Computed values

Crystal	Symmetry	Case	Method	Remark	Result
Mo(NH2)(PF3)3* → Mo(NH2)(PF3)2* + PF3* on the Mo/N-terminated β-Mo2N(001) surface	-	-	harmonic transition-state theory on r2SCAN+rVV10//rev-vdW-DF2	the same calculation in rev-vdW-DF2 missed its lab check on barriers; further bonds break past the saddle	decadic logarithm of the forward rate coefficient in s⁻¹ at 200 °C 2.3; decadic logarithm of the forward rate coefficient in s⁻¹ at 300 °C 4.0; decadic logarithm of the forward rate coefficient in s⁻¹ at 400 °C 5.2; log10 of the reverse rate coefficient in s⁻¹ per surface site at 300 °C, for unit coverages of the reacting species 6.0
a-InGaO (In:Ga = 1:1)	-	Ga atom (with a share of the trapped electrons; neighbours O at 1.91, 1.93 and 1.94 Å; nearest metal Ga at 2.45 Å; 1.86 Å from the defect) at an O vacancy (charge 0; the missing O was bonded to 3 Ga; nearest metals Ga at 1.4 Å, Ga at 1.9 Å, Ga at 2.3 Å, In at 3.4 Å and Ga at 3.7 Å)	DFT (r2SCAN)	a learned potential made the glass	s-electron gain inside the atomic sphere vs. the same atom with no defect 0.13
bare (001) surface of monoclinic HfO2	-	C atom (in C4F4; bonded to F and 2 C) of reacted hexafluorobutadiene (split into C4F4 (on Hf and O) and 2 × F (on Hf)), 0.95 nm⁻² coverage	r2SCAN on r2SCAN+rVV10 geometries	the surface is metastable, as it has a lower form; other products may be lower	C Bader charge (ground state) 0.55 e
oxygen vacancy with an added hydrogen atom near the interface of Al2O3 deposited on GaN(0001)	-	Al2O3/GaN interface #1 (Ga-polar, (0001)), 4.8 Å on the amorphous Al2O3 side	hybrid DFT (HSE06)	one site in one model	net spin moment, q = -1 0.00 Bohr magnetons; nearest-neighbor distance of the H atom, to Al, charge state -1 1.577 Å; Q(H) from IAO analysis, charge state -1 -0.20 e
one additional He atom incorporated in an amorphous Ti35Si22N43 matrix	-	averaged over the simulated samples	DFT (r2SCAN)	not checked against measurements; the glass itself settled at a site, which makes this unsure; a most stable site has a host atom moved to another place, and a lower one may have been missed; leaves out a cell whose lowest site has an imaginary mode; a learned potential made the glass	zero-point correction to the solution energy at the most stable site (from He gas) 0.06 eV; zero-point correction to the activation energy of diffusion 0.03 eV
cyclic surface species cyclo[C(CHCH)CHCHCHCH] on the mixed aluminum/ruthenium-terminated RuAl(110) face	-	-	r2SCAN+rVV10//rev-vdW-DF2	the same calculation in rev-vdW-DF2 missed its lab check; the slab's lower magnetic state isn't used	formation energy referenced to gas-phase CH4 and H2 6.84 eV
Si(110) with adsorbed H covering the rest of the surface	-	band of the Si-H stretch of SiH2 bonded to Cl and Ge (the higher in wavenumber of 2 such; one mode per cell) at the reacting site after the step SiH2Cl2(g) → SiH2Cl* + Cl* (at two bonded surface atoms (bare Si and bare Ge)), cell covering 1.3 square nanometres	r2SCAN+rVV10	not checked against measurements; the product may have lower forms	IR band intensity per simulation cell (electric field along the surface normal) 0.5 km/mol
reaction Ru(CH2CHCH2)2(cod)* → Ru(CH2CHCH2)(CH2CHCH)(cod)* + H* on Ru(0001) precovered with 7.5 CO per nm²	-	1.59 nm² cell, cod: 1,5-cyclooctadiene	harmonic transition-state theory on rev-vdW-DF2	this method missed its lab check on clean surfaces' barriers; any barrier to entering the layer is left out; may be too fast, as any rise to the separated fragments isn't counted	common logarithm of the reaction probability per surface collision from the gas phase at 300 °C, layer blocking not included 0.0
Ta	P42/mnm	Rh migration by the interstitial mechanism	optB86b-vdW on r2SCAN geometries	not checked against measurements; activation energies built on it missed their lab check	activation energy for migration in three dimensions 1.26 eV
β-Ga2O3	C2/m	Ir substitutional on Ga, most favourable atomic arrangement for each defect charge	hybrid DFT (HSE06)	the supercell may bias an open shell's anisotropy; not checked against measurements	CTL (+2/+1) referenced to the valence band edge, cell volume changed hydrostatically by -1.5% 1.057 eV; CTL (+2/+1) referenced to the valence band edge, cell volume changed hydrostatically by +1.5% 1.078 eV; defect level E(+2/+1) − Ev, (001) biaxial strain of -2% 1.075 eV; defect level E(+2/+1) − Ev, (001) biaxial strain of +2% 0.978 eV; (+2/+1) charge transition level above the VBM at -1% strain under uniaxial stress along [100] 1.079 eV; (+2/+1) charge transition level above the VBM at +1% strain under uniaxial stress along [100] 1.055 eV
Si-Si scission by OH⁻(aq) (Si model cluster: SiH2(SiH3)-SiH3)	-	+1 explicit H2O, [etchant] = 1 M, associative route	ωB97M-V/SMD//B3LYP-D4	this method missed its lab check; with so few waters the separated reactants lie too high, so the etchant seems too reactive	E_elec(RC) rel. to isolated reactants -14.6 kJ/mol; electronic energy of the first intermediate (adduct) relative to the separated reactants -42.1 kJ/mol; electronic energy of TS2 (Si–Si bond cleavage) relative to separated reactants -32.1 kJ/mol; ΔE_elec of INT2 (bond broken, new group on the center) vs. separated reactants -36.4 kJ/mol; TS3 electronic energy (H transfer, vs. free reactants) -24.1 kJ/mol; electronic energy of the post-reactive complex measured from the reactants at infinite separation -120.2 kJ/mol
diffusion of the pair of substitutional S and a vacancy on Si sites in bulk C11b MoSi2	-	-	DFT (r2SCAN)	not checked against measurements	energy barrier for migration 1.15 eV
bixbyite In2O3	Ia-3	B substitutional on O, charge state +5, off-site B (interstitial–vacancy-like), free-carrier scattering neglected, defect concentration 1×10²⁰ cm⁻³	r2SCAN + T-matrix and Boltzmann transport	this method missed its lab check on dopants that give free carriers; the defect's scattering is probably a little low	LTC at 300 K with the defect modelled solely by changes in interatomic force constants 8.59 W/mK
ferroelectric orthorhombic (Pca2_1) Hf0.5Zr0.5O2(111) sandwiched between short-circuited Pt(111) electrodes	-	6 cation planes thick, ordered alloy, fcc Pt strained to fit the film, abrupt single-domain model, polarization counted from cubic fluorite, with 1/2 H added for each outermost cation at its top interface	PBEsol on r2SCAN+rVV10 geometries	not checked against measurements; an electrode reconstructed	polarisation-induced change in mean electron barrier Δφn (both interfaces, up state minus down state) 0.06 eV; Eup − E_down per unit area 0.09 J m-2
VSi2	P6222	C40 structure, in shear on (0001) along [01-10], other stresses relaxed	DFT (PBEsol)	the same calculation in r2SCAN missed its lab check	ideal shear strength τ_max (first peak of true stress vs. strain) 23.4 GPa
4H-SiC	-	defect pair of C on the Si site and an O substitutional on C, 4H polytype, charge +1, spin 1/2, on the hexagonal site of C and the quasi-cubic site of Si, about Cs symmetry, nucleus: Si with 4 C at 1.87 to 1.91 Å, 2.67 Å from the atom with the most spin, mean of 2 alike	DD-PBE0 on HSE06 geometries	the isotropic part lacks core polarization	²⁹Si a_iso -70.2 MHz; ²⁹Si anisotropic hyperfine parameter b (with A∥ = a + 2b) -4.35 MHz
sphalerite ZnSe	-	Se vacancy defect, most favourable atomic arrangement for each defect charge	hybrid DFT (HSE06)	not checked against measurements	formation enthalpy change ΔHf of the defect (q = +2, EF = E_VBM) at -1.5% hydrostatic volumetric strain 142 meV; formation enthalpy change ΔHf of the defect (q = +2, EF = E_VBM) at +1.5% hydrostatic volumetric strain -145 meV; formation energy relative to the unstrained crystal at -2% biaxial strain in the (001) plane, most stable orientation, defect charge +2, Fermi energy at the valence band edge 256 meV; formation energy relative to the unstrained crystal at +2% biaxial strain in the (001) plane, most stable orientation, defect charge +2, Fermi energy at the valence band edge 11 meV; change in defect formation energy at -1% strain under uniaxial stress along [110] for charge state +2, most favorable orientation, Fermi level at the VBM 127 meV; change in defect formation energy at +1% strain under uniaxial stress along [110] for charge state +2, most favorable orientation, Fermi level at the VBM 7 meV
layered hexagonal (held flat) AlN with Mg on 8.33% of the cation sites and Zr on 8.33% of the cation sites	-	clamped to the wurtzite phase's (0001) plane at 0% biaxial strain, one quasi-random Al40Mg4Zr4N48 cell	r2SCAN+rVV10	not checked against measurements	lattice constant a 3.174 Å; cell length c 4.491 Å
a-InZnO (In:Zn = 2:1)	-	Zn atom (bonded to 4 O at 1.92 to 2.07 Å), defect-free, melt-quenched sample 3	LAK on r2SCAN geometries	such values missed their lab check; a learned potential made the glass	⁶⁷Zn quadrupolar coupling constant C_Q 21.5 MHz
rhombohedral LaAlO3	R-3c	Hf on Al's site next to N on O's site, charge 0, atom: O with 1 Al at 1.84 Å, 1 Hf at 2.04 Å and 4 La at 2.47 to 3.05 Å, 2.0 Å from the defect	r2SCAN ΔSCF	such values missed their lab check	O 1s core-level shift relative to the perfect crystal 0.17 eV; initial-state term of ΔEB(O 1s) (defective minus perfect crystal) 0.27 eV; final-state contribution to the O 1s core-level shift relative to the perfect crystal -0.10 eV
gas-phase protolysis Ir(CH2CHCHCH2)Cp + CH3OH → Ir(CH2CHCHCH2)(CH3O) + CpH	-	-	ωB97X-D3(BJ)	-	length of the new iridium–oxygen bond in the first reaction product 1.87 Å; Mayer bond index for the Ir-O bond formed in the first product 0.93; Hirshfeld partial charge on the Ir atom of the first product 0.21 e; length of the newly formed H–C bond in the second product 1.11 Å; Mayer bond order (MBO) of the newly formed H–C bond in the second product 0.92
Zn2SnO4 (P4122) doped with Ta on 6.25% of the Sn sites (7.7×10²⁰ cm⁻³)	-	neutral dopants arranged periodically, fixed undoped r2SCAN cell, without spin-orbit interaction	LAK on r2SCAN geometries	not checked against measurements	EV(doped) − EV(undoped) with the host cores aligned -0.031 eV; remaining spectral weight at the top of the valence band 96 %; Ta character of the VBM 0.0 %; doping-induced conduction band edge shift (aligned at the host cores) 0.036 eV; CBM spectral weight 99 %; CBM weight on Ta 0.5 %
(2×1) Ge(100) with one hydrogen atom chemisorbed on each atom of the surface dimers	-	etch step (*Ge)2(*GeH)Ge(OCH3) + HCl(g) → (*Ge)2GeCl(OCH3) + *GeH2 (HCl breaking the Ge-Ge dimer bond), computational cell spanning 1.28 nm² in the surface plane	rev-vdW-DF2//r2SCAN+rVV10	not checked against measurements; a proton is already shared or passed in the adsorbed state	ΔE_ads prior to reaction (< 0 when bound) -0.53 eV
interphase-boundary diffusion of P along coincidence-matched Rh(111)/β-Si3N4(0001)	-	25:3 coincidence cell, rotation angle 30°, Si3N4 strained by 2% and 2%	DFT (PBEsol)	the same calculation in r2SCAN missed its lab check; an idealized interface	ΔE for moving the solute from its most stable bulk Rh site to the segregation site (negative = downhill) -1.80 eV